Fd-3m YNi2(100) on Pnma Sb2S3(100) by r2SCAN+rVV10 (remark: this method failed a lab check: work of separation) → interface separation energy 3.03 J m⁻²
monoclinic PbTi₃O₇ (001) grown on rhombohedral Bi₂Te₃ (0001) by r2SCAN+rVV10 with HSE06 band edges → valence band step from Bi₂Te₃ to PbTi₃O₇ -1.63 eV, conduction band step from Bi₂Te₃ to PbTi₃O₇ 1.39 eV
cubic ZnS (110)/trigonal SiO₂ (101̄0) by r2SCAN+rVV10 → shortest interatomic distance across the interface 1.88 Å
cubic ZnTe (110)/cubic AlSb (110) by r2SCAN+rVV10 → interface separation energy 1.18 J m⁻², shortest interatomic distance across the interface 2.60 Å, interfacial dipole energy -0.0709 eV
MgHgSe2 (space group I-42d) by r2SCAN, without spin-orbit coupling, over all directions → CBM effective mass 0.15 mₑ
rhombohedral NaLuS₂ (0001) grown on rhombohedral NaHF₂ (011̄2) by r2SCAN+rVV10 with HSE06 band edges → valence band step from NaHF₂ to NaLuS₂ 5.67 eV, conduction band step from NaHF₂ to NaLuS₂ -0.495 eV
trigonal Al2 Ge2 Tb1 (space group P3̄m1, No. 164), (101̄1) surface by DFT (r2SCAN) → surface energy per unit area 0.8 J m⁻²
InGaP₂ (001) covered by ZrSi₂ by DFT (r2SCAN) → interface energy per unit area -0.549 J m⁻²